Within LAK, ZrTiNi8As4 [Cmmm] (remark: doubtful: it includes the strain energy of another functional's geometry) is found to have a ZrNi4As2–TiNi4As2 mixing energy (P42/mnm endmembers as reference) of -1.839 meV/atom.